First-principles data

Crystal  Space group  Method  Remark  Energy relative to the composition-weighted average of HfTi3O8 and HfSn3O8 in their P3m1 forms [meV atom⁻¹]
HfTiSn2O8  P3m1  r²SCAN  doubtful: it includes the strain energy of another functional's geometry  -18.86